Calculated properties

## CoSc2ZrO6 (Ibca, no. 73)
r2SCAN+U results
volume: 11.9 Å³ per atom

## LaYCo2Ni6B2 (P6/mmm)
GGA-PBEsol results
formation energy: -0.39 eV per atom

## In2MoO5 (Immm, no. 71)
r2SCAN+U results
formation energy: -1.77 eV per atom

## MnCo (Imma, no. 74)
r²SCAN results
volume: 12.4 Å³ per atom